Calculated properties

## Nb-doped (11-23)[1-100] symmetric tilt GB in hcp Ru, one impurity atom per 0.83 nm²
RPBE results
remark: the same calculation in r2SCAN missed its lab check
segregation energy at the preferred site with respect to the substitutional position in bulk Ru (negative = exothermic): -0.82 eV

## Al at the coincidence-site interface formed by Ru(0001) and WC-structure TaN(0001) with N termination, Ru-site substitutional solute 1.0 Å off the interface plane, 1 solute per 1.01 nm², 16:13 surface-cell ratio, 13.9° in-plane rotation, TaN under 2.2% and 2.2% strain
r2SCAN meta-GGA results
remark: not checked against measurements; an idealized interface, with no sites tried inside the TaN
segregation energy relative to a substitutional site in bulk Ru (negative = favorable segregation): -0.61 eV